DFT results

crystal; case; functional; remark; result
thermal ALD of TiSi2 on Si-terminated C54-TiSi2(111) from Ti(N(CH3)2)3Cp, then SiH2Cl2; doses: 10 Pa for 2 s then 100 Pa for 10 s, with 5 s purges; a mean-field microkinetic model on RPBE//rev-vdW-DF2 (worse than guessing on published processes); "this model missed its lab check; the model has no sink for the precursor's carbon, so any that stays limits growth; saturation is unsure, as dense layers rebuild the surface; no growth of TiSi2; that may be false, as this functional puts deposition too far uphill"; "net Si gain per ALD cycle at a substrate temperature of 100 °C 0.00 atoms/nm²; net Ti gain per ALD cycle at a substrate temperature of 100 °C 0.00 atoms/nm²; net Si gain per ALD cycle at a substrate temperature of 300 °C 0.00 atoms/nm²; net Ti gain per ALD cycle at a substrate temperature of 300 °C 0.00 atoms/nm²; net Si gain per ALD cycle at a substrate temperature of 400 °C 0.00 atoms/nm²; net Ti gain per ALD cycle at a substrate temperature of 400 °C 0.00 atoms/nm²"
thermal ALD of TiSi on Si-terminated TiSi(210) (axes b < c < a) from TiCl4, then Si2Cl6, then H2; doses: 10 Pa for 2 s then 100 Pa for 10 s then 100 Pa for 10 s, with 5 s purges; a mean-field microkinetic model on rev-vdW-DF2 (worse than guessing on published processes); "this model missed its lab check; no growth of TiSi; that may be false, as this functional puts deposition too far uphill"; "net Si gain per ALD cycle at a substrate temperature of 100 °C 0.00 atoms/nm²; net Ti gain per ALD cycle at a substrate temperature of 100 °C 0.00 atoms/nm²; net Si gain per ALD cycle at a substrate temperature of 200 °C 0.00 atoms/nm²; net Ti gain per ALD cycle at a substrate temperature of 200 °C 0.00 atoms/nm²; net Si gain per ALD cycle at a substrate temperature of 300 °C 0.00 atoms/nm²; net Ti gain per ALD cycle at a substrate temperature of 300 °C 0.00 atoms/nm²"
thermal ALD process for WSi2 with WOCl4 as the first precursor and Si2H6 as the second reactant on Si-terminated tetragonal WSi2(112); doses: 10 Pa for 2 s then 100 Pa for 10 s, with 5 s purges; a mean-field microkinetic model on optB88-vdW//rev-vdW-DF2 (worse than guessing on published processes); "this model missed its lab check; some by-products' volatility is assumed; saturation is unsure, as dense layers rebuild the surface; no growth of WSi2, with solid SiO2 favoured; that may be false, as this functional puts deposition too far uphill; not yet steady"; "net Si gain per ALD cycle at a substrate temperature of 100 °C 0.00 atoms/nm²; net W gain per ALD cycle at a substrate temperature of 100 °C 0.00 atoms/nm²"
thermal ALD of TaSi2 on Si-terminated TaSi2(10-12) from Ta(CH3)3Cl2, then Si2Cl6, then H2; doses: 10 Pa for 2 s then 100 Pa for 10 s then 100 Pa for 10 s, with 5 s purges; a mean-field microkinetic model on RPBE//rev-vdW-DF2 (worse than guessing on published processes); "this model missed its lab check; the model has no sink for the precursor's carbon, so any that stays limits growth; saturation is unsure, as dense layers rebuild the surface; no growth of TaSi2; that may be false, as this functional puts deposition too far uphill"; "net Si gain per ALD cycle at a substrate temperature of 400 °C 0.00 atoms/nm²; net Ta gain per ALD cycle at a substrate temperature of 400 °C 0.00 atoms/nm²"